Relaxed structures from a DFT study of the gas-phase reaction Hf(CH3)2Cp2 + Si(OH)(OSiH3)3 → Hf(CH3)2Cp(OH) + Si(OSiH3)3(cyclo[CHCHCHCHCH]); second reactant: a molecular model of a lone silanol, surface modeled: silica

They can include metastable forms and fragments. Learned potentials proposed many of the starting structures.

A free molecule (7 C, 12 H, 1 Hf and 1 O atoms, singlet), relaxed in ωB97X-D3(BJ):
21
pbc="F F F"
Hf -0.354 0.546 0.124
C 0.573 0.898 2.125
H 1.477 1.532 2.099
H 0.846 -0.04 2.64
H -0.168 1.42 2.76
C -2.209 -0.574 0.662
H -2.879 -0.774 -0.193
H -1.996 -1.545 1.144
H -2.782 0.035 1.386
C 0.054 -1.445 -1.378
H -0.778 -2.118 -1.579
C 0.382 -0.278 -2.116
H -0.152 0.103 -2.987
C 1.52 0.318 -1.51
H 2.011 1.236 -1.834
C 1.894 -0.483 -0.4
H 2.721 -0.288 0.282
C 0.988 -1.568 -0.32
H 0.989 -2.347 0.443
O -0.976 2.281 -0.438
H -1.16 3.091 -0.908

The reactants' complex (12 C, 26 H, 1 Hf, 4 O and 4 Si atoms, singlet), relaxed in ωB97X-D3(BJ):
47
pbc="F F F"
Hf -0.175 -1.492 1.402
C -0.79 -3.18 2.78
H -1.442 -2.807 3.59
H 0.066 -3.681 3.266
H -1.354 -3.961 2.241
C -2.284 -0.817 0.886
H -2.68 0.123 1.302
H -2.704 -0.947 -0.124
H -2.756 -1.622 1.491
C -0.172 -1.947 -1.085
H -0.897 -1.441 -1.719
C -0.349 -3.198 -0.447
H -1.246 -3.817 -0.489
C 0.836 -3.499 0.269
H 1.01 -4.391 0.87
C 1.735 -2.421 0.098
H 2.736 -2.346 0.523
C 1.109 -1.454 -0.738
H 1.542 -0.509 -1.062
C 0.539 -0.694 3.685
H 0.406 -1.362 4.534
C 1.675 -0.641 2.84
H 2.576 -1.247 2.941
C 1.445 0.363 1.86
H 2.131 0.654 1.067
C 0.16 0.907 2.085
H -0.321 1.681 1.488
C -0.403 0.247 3.21
H -1.396 0.424 3.623
O -1.518 1.634 -0.815
H -1.611 0.783 -0.361
Si -0.32 1.919 -1.867
O -0.629 3.36 -2.544
Si -1.962 4.316 -2.704
H -3.104 3.523 -3.223
H -1.621 5.392 -3.666
H -2.322 4.914 -1.395
O -0.241 0.744 -2.98
Si 0.8 0.172 -4.114
H 2.195 0.239 -3.61
H 0.688 0.986 -5.351
H 0.435 -1.234 -4.404
O 1.141 2.017 -1.148
Si 2.055 3.299 -0.665
H 2.529 4.07 -1.841
H 1.268 4.186 0.228
H 3.221 2.755 0.074
